Calculated properties

Ti2CuAl3 (space group R-3m), +2.25% biaxial strain in the (11-20) plane, other dimensions held by MACE-MPA-0 (machine-learned potential) (remark: without LO-TO splitting) -> maximum zone-center phonon frequency (no LO-TO splitting) 414 1/cm
AuPd2Zr (space group I4/mmm) by r2SCAN -> bulk resistivity at room temperature 10.1 μΩ cm
Sc3YO8 (space group Cm), (010)-plane biaxial strain: +1.6% by PBEsol -> static dielectric constant κ 13.8
AcAg2BS4 (space group I222), -1.2% uniaxial strain along [100] by PBEsol (remark: without LO-TO splitting) -> maximum zone-center phonon frequency (no LO-TO splitting) 642 1/cm
CaY2Al9 (space group R-3m) by PBEsol -> heat of formation -0.34 eV per atom
Bi2OSe2 (space group C2/m) by MACE-MPA-0+D3(BJ) (machine-learned potential) -> frequency of the lowest Γ-point optical mode (negative values denote imaginary frequencies) 35.35 1/cm
YInSc2N4 (space group R3m) by PET-OMat-S (machine-learned potential) -> frequency of the lowest Γ-point optical mode (negative values denote imaginary frequencies) 94.07 1/cm, isotropic average of the lattice thermal conductivity tensor at room temperature 7.638 W/m·K, basal-plane (⊥ c) lattice thermal conductivity at room temperature 8.750 W/m·K, c-axis component of the lattice thermal conductivity tensor at room temperature 5.413 W/m·K, Tr(κL)/3 at room temperature with zero isotopic mass variance 7.641 W/m·K
GdNaSe2 (space group R-3m), (0001)-plane biaxial strain: -1.6% by r2SCAN (remark: without LO-TO splitting) -> maximum zone-center phonon frequency (no LO-TO splitting) 192 1/cm
SrBaSb (space group P4/nmm) by SOGGA -> N(E) within ~0.2 eV of EF 1.618 states/eV per atom
HfLi2BaSe3S (space group Cm) by PBEsol -> isotropic aggregate VS 1.651 km s⁻¹, elastic Debye temperature θD 187.6 K
Sn2Hg2CaSr (space group P3m1) by LDA (remark: doubtful: it includes the strain energy of another functional's geometry) -> heat of formation -0.67 eV per atom
NaCsS (space group P4/nmm) by HSE06 -> calculated minimum direct energy gap 3.591 eV
RbPbTlBr6 (space group P312), +1.5% biaxial strain in the (11-20) plane by PBEsol -> strain-induced change in total energy 0.484 meV per atom, direction-averaged in-plane stress σip (positive for tension) 0.132 GPa
AgRuMo2 (space group P4mm) by PBEsol -> ρλ along the c-axis 16.68 10⁻¹⁶ Ω m²
LiCuSc2Te4 (space group I-42m) by HSE06 -> calculated minimum direct energy gap 2.267 eV
AlGaCdSeS2Te (space group P1) by HISS -> CBM effective mass 0.23 m₀